Formula	Space group	System	Functional	Remark	Result
amorphous Ga-Zn oxide (Ga:Zn = 1:1)	-	O atom (bonded to 1 Ga and 2 Zn; 3.27 Å from the defect) at interstitial H (charge -1; as a hydroxyl; nearest metals Ga at 2.5 Å, Zn at 2.6 Å, Zn at 2.8 Å, Zn at 2.8 Å and Ga at 3.1 Å)	LAK on r2SCAN geometries	such values missed their lab check; a learned potential made the glass; metals trap two of the electrons; includes a lasting rearrangement of the glass	oxygen-17 quadrupolar coupling C_Q 4.11 MHz
β-ZrF4(-111)	-	reaction Zr* + 4 F* + 3 CH3OH(g) → Zr vacancy + ZrF(OCH3)3(g) + 3 HF(g) at a top Zr atom (originally bonded to 6 F), 1.80 nm² cell	ωB97M-V//r2SCAN+rVV10	r2SCAN+rVV10 missed its lab check on which materials etch	overall reaction energy per atom removed 4.03 eV
amine-functionalized monoclinic HfO2(001) (3.8 bridging NH2 per nm², 3.8 bridging OH per nm²)	-	band of the wag of NH2 bonded to two Hf (mixed with the twist of NH2 bonded to two Hf; 3 modes per cell) at the reacting site before the step N-H* + HfCl4 → N-HfCl3* + HCl, 1.1 nm² supercell	rev-vdW-DF2	not checked against measurements	I_IR per cell (E ⊥ surface) 3.0 km/mol
a 5-atom Co cluster on α-cristobalite SiO2(101) with 4.9 single silanols per nm²	-	unreacted with the surface	rev-vdW-DF2	the same calculation in r2SCAN+rVV10 missed its lab check; may include a change of the surface itself; rests on an intact structure that is metastable against reacting with the surface; the flat form isn't level	flat-lying to heaped or upright conversion energy -0.99 eV
R3m phase of InGaZnO4 with thallium impurities occupying 6.25% of the zinc lattice sites (7.7×10²⁰ per cm³)	-	layered Ga/Zn ordering, periodically repeated neutral impurities, r2SCAN lattice of the pure host crystal, spin-orbit coupling not included	LAK on r2SCAN geometries	not checked against measurements	dopant-induced VB edge shift (host-core reference) -0.050 eV; spectral weight retained by the valence band edge 94 %; proportion of the VBM wavefunction residing on Tl 0.3 %; shift of the conduction band minimum on doping, referenced to the host atomic cores -0.189 eV; spectral weight retained by the conduction band edge 92 %; Tl share of the CB edge 8.3 %
amorphous In-Ga-O with In:Ga = 2:1	-	O atom (neighbours Ga at 1.99 Å (which has 4 O), In at 2.16 Å (5 O), In at 2.20 Å (5 O), In at 2.28 Å (4 O); 3.99 Å from the defect) at an O vacancy (charge 0; the missing O was bonded to 3 In; nearest metals In at 1.7 Å, In at 2.0 Å, In at 2.2 Å, In at 3.2 Å and In at 3.3 Å)	DFT-r2SCAN	such values missed their lab check; a learned potential made the glass	oxygen-17 quadrupolar coupling C_Q -3.64 MHz; quadrupolar asymmetry 0.58
cubic Y2O3	Ia-3	Fe on Y's site, charge -2, spin 3/2, on the Y site with 6 O at a mean 2.28 Å, about C1 symmetry, nucleus: O with 1 Fe at 2.14 Å and 3 Y at 2.22 to 2.28 Å, 2.14 Å from the atom with the most spin	DFT-HSE06	-	principal component of A(¹⁷O) with the smallest absolute value -1.62 MHz; ¹⁷O principal hyperfine coupling constant (middle by magnitude) -4.28 MHz; oxygen-17 hyperfine interaction tensor eigenvalue farthest from zero -5.22 MHz; A_iso^core(¹⁷O) 0.62 MHz
Rh(Me-amd)(CO)2 adsorbed on Rh(111) precovered with 10.2 H per nm²	-	1.57 nm² cell, Me-amd: N,N'-dimethylacetamidinate	rev-vdW-DF2	this method missed its lab check on clean surfaces; a ligand is bound by another atom than usual	ΔE_ads (negative for stable adsorption) -3.26 eV; shift in adsorption energy vs. the clean surface (positive if weaker) 0.30 eV
hydroxylated α-Al2O3(0001), with 5.1 terminal OH and 5.1 bridging OH per nm²	-	N atom (in C2H8N, which has no bond to the surface; bonded to 2 H and 2 C; donating 2 H bonds to O) of reacted HNMe2 (turned into C2H8N (with H from the slab, with no bond to the surface)), coverage 0.73 per nm²	HSE06 ΔSCF on r2SCAN+rVV10 geometries	other products may be lower	N 1s binding energy (referenced to the vacuum level of the adsorbate-free surface, calibrated to one measured line) 407.63 eV
transition state of the gas-phase protolysis Pt(CH3)3Cp + CH3OH → Pt(CH3O)(CH3)3 + CpH	-	singlet PES	ωB97X-D3(BJ)	-	length of the forming H–C bond 1.21 Å; MBO of the forming H–C bond 0.68
HfZrO4	Pc	Ag on Hf's site, polar orthorhombic phase, Hf and Zr in alternate (001) planes, charge +1, spin 1, about C1 symmetry, nucleus: O with 1 Ag at 2.06 Å, 1 Hf at 2.20 Å and 2 Zr at 2.20 to 2.34 Å, 2.52 Å from the atom with the most spin	PBEsol on HSE06 geometries	a lower, rearranged state exists	isotropic ¹⁷O hyperfine constant A_iso -7.67 MHz; axial component of the ¹⁷O hyperfine tensor, (A∥ − A_iso)/2 -5.37 MHz; quadrupolar coupling constant χ of oxygen-17 -5.15 MHz; Voronoi spin population of the atom 0.090 electrons
non-crystalline In–Ga–Zn oxide with [In]:[Ga]:[Zn] = 1:2:1	-	O atom (bonded to 2 In and 2 Ga; 2.96 Å from the defect) at interstitial H (charge -1; as a hydroxyl; nearest metals Ga at 2.4 Å, Ga at 2.5 Å, In at 3.1 Å, Ga at 3.3 Å and Ga at 3.3 Å)	DFT-r2SCAN	such values missed their lab check; a learned potential made the glass; metals trap two of the electrons, and in HSE06 such forms are almost never as stable as charge +1; includes a lasting rearrangement of the glass; the sign means little, as η is near 1	oxygen-17 quadrupolar coupling C_Q -3.54 MHz; quadrupolar asymmetry 0.90
wurtzite gallium nitride	P63mc, no. 186	silicon-vacancy pair (SiGa–VGa), charge 0, C1 symmetry, local vibrational mode: the 2nd highest of 7, mostly of atoms other than the defect's Si	RPBE at r2SCAN's lattice	the ground state's spin is unsure; may lie within the host's longitudinal optical band	ω_harm 752 cm^-1
H-phase MoTe2 monolayer supported on a polar CuGaP2Se6 monolayer	-	√3×√3 on 1×1 cells, rotated by 30°, the polar layer strained to fit, the polar layer's dipole away from H-MoTe2, which lies on its side without the Cu	rev-vdW-DF2 with spin-orbit coupling	not checked against measurements; the polarity is only the starting one, as the polar layer doesn't keep both	valence band offset (H-MoTe2's edge minus the polar layer's) 0.012 eV; valence band edge of H-MoTe2 relative to the vacuum below the polar layer -4.944 eV; conduction band offset (H-MoTe2's edge minus the polar layer's) 0.462 eV; conduction band edge of H-MoTe2 relative to the vacuum below the polar layer -3.915 eV
TiSi2	Fddd	randomly placed Ar atoms on Si sites, 6.2 per 100 lattice sites, or 9% of the Si sites, atoms at rest, averaged over directions	LDA + Kubo-Greenwood on PBEsol geometries	many defects may have changed form on relaxing	electrical resistivity in the T → 0 limit 142 μΩ·cm; ratio of residual resistivity ρ_0 to defect content 23 μΩ cm per % of sites
CH2N adsorbed on Al/Cu-terminated θ-CuAl2(101)	-	-	optB88-vdW//rev-vdW-DF2	the same calculation in rev-vdW-DF2 missed its lab check	formation energy referenced to gas-phase CH4, NH3 and H2 0.88 eV
decomposition of surface-bound BH2OC(CH3)(CHC(CH3)(O)) to adsorbed acetylacetonate and adsorbed BH2 on molybdenum (321)	-	acac: acetylacetonate	harmonic transition-state theory on rev-vdW-DF2	this method missed its lab check on barriers; a lower, chelated state may have been missed	log10 of the rate constant of the forward reaction in s⁻¹ at 200 °C 8.3; log10 of the rate constant of the forward reaction in s⁻¹ at 300 °C 9.1; log10 of the rate constant of the forward reaction in s⁻¹ at 400 °C 9.7
Si2N2O	Cmc21	Cl migration by the interstitial mechanism, path: the lowest for long-range travel along one line, charge +1	DFT-PBEsol	not checked against measurements	lowest principal component of the activation elastic dipole tensor, transition state minus the orientation average of the ground state (positive if the crystal expands) -5.6 eV; intermediate principal value of the saddle-point elastic dipole tensor relative to the orientation-averaged ground state (positive = expansive) -0.6 eV; maximum eigenvalue of the elastic dipole difference P_saddle − ⟨P_gs⟩, with ⟨ ⟩ the average over orientations (positive = expansive) 3.2 eV
aluminum nitride	P63mc, no. 186	ordered alloy formed by replacing 1 out of every 4 Al atoms with Y, wurtzite phase, neutral P3m1 Al3YN4 cell with complete (0001) layers of Y, sheared on the (10-10) plane in the [-12-10] direction, remaining stresses relaxed to zero	DFT-r2SCAN	the cell distorts with no load, and only one orientation of that was followed; a plane has slipped, so the cell is no longer wurtzite	normal strain ε_n across the shear plane at γ = 21% 3.2 %; normal strain ε_n across the shear plane at γ = 24.5% 3.8 %
C	Fd-3m	Pd on C's site, charge 0, spin 1, about C3v symmetry, nucleus: C with 4 C at 1.48 to 1.56 Å, 2.59 Å from the atom with the most spin, mean of 6 alike	r2SCAN on HSE06 geometries	-	Voronoi spin population of the atom 0.007 electrons
polar orthorhombic (Pca21) Hf0.25Zr0.75O2 with Al on 6.25% of the cation sites and compensating vacancies on 1.56% of the O sites	-	stress-free, one SQS (Zr23Hf7Al2O63), homogeneous switching, polar layers become spacers and spacers become polar	DFT (LDA)	the same calculation in r2SCAN+rVV10 missed its lab check; real films switch at far lower fields	forward-switching intrinsic E_c, from the steepest gradient of the energy–polarization path 5.8 MV/cm; backward-switching intrinsic E_c, from the steepest gradient of the energy–polarization path 3.7 MV/cm
one Fe adatom on the H-saturated 4H-SiC(0001) surface, a single H on each topmost Si atom	-	surface reaction allowed	r2SCAN+rVV10	this method missed its lab check; it reacts with the surface, and a lower structure may well be missing	binding energy relative to the free atom (positive = bound) 1.83 eV
tungsten	Pm-3n, no. 223	tantalum on a lattice site (TaW), energetically preferred site among the inequivalent ones	optB86b-vdW on r2SCAN geometries	not checked against measurements	solution energy of Ta relative to bulk Ta -0.25 eV
Al3Sc	Pm-3m	randomly placed Ru atoms on Al sites, 12.0 per 100 lattice sites, or 16% of the Al sites	DFT-PBEsol	-	density of states at the Fermi level 0.46 states/(eV atom)